Calculated properties

| Compound | Space group | Method | Result |
|---|---|---|---|
| K$_2$NaInP$_2$ | Ibam | HSE06 hybrid DFT | computed direct band gap 1.90 eV; computed SOC-corrected band gap 1.90 eV |
| LaMg3Sb3 | R-3 | r2SCAN+rVV10 | E$_{form}$ -0.79 eV atom⁻¹ |